Formula; System; Theory; Remark; Result
clean W(110); "Si atom (bonded to N and 3 C; one of 2 alike) of intact adsorbed SiMe3(NHSiMe3), adsorption density 0.88 nm⁻²"; r2SCAN+rVV10; at best metastable, as a reacted form is lower; "bond length Si-N 1.80 Å; shortest bond length Si-C 1.86 Å; longest bond length Si-C 1.88 Å; height above the adsorbate-free surface's top heavy atom 3.5 Å"
α-aluminum(III) oxide; silicon-nitrogen pair (Si_{Al}–N_{O}), q = 0, point group C1; RPBE at r2SCAN's lattice; -; bond length Si-N (at the defect) 1.724 Å
(101)-oriented α-cristobalite SiO2 with a single-silanol surface concentration of 4.9 × 10¹⁴ cm⁻²; "Si atom (in Cl4H2NSi2; bonded to N, Cl and Si, and to O of the surface) of the adsorbed product of the step O-Si(SiCl3)Cl2* + NH3 → O-Si(SiCl3)Cl(NH2)* + HCl (earlier: Si2Cl6 binds at O-H and loses Cl as HCl; SiCl3 = trichlorosilyl), adsorption density 0.61 nm⁻²"; r2SCAN+rVV10; the product may have lower forms; "bond length Si-N 1.72 Å; bond length Si-Cl 2.05 Å; bond length Si-Si 2.35 Å; bond length Si-O (to the surface) 1.60 Å; height above the adsorbate-free surface's top heavy atom 1.5 Å"
gaseous tris(dimethylamino)(methyl)silane (SiMe(NMe2)3); Si atom (bonded to 3 N and C), isolated gas-phase molecule; r2SCAN+rVV10; -; "bond length Si-N 1.72 Å; bond length Si-C 1.87 Å"
β-trisilicon tetranitride; silicon-magnesium pair (Si_{N}–Mg_{Si}), charge state 0, Cs symmetry; RPBE at r2SCAN's lattice; -; bond length Si-N (the shortest at the defect) 1.893 Å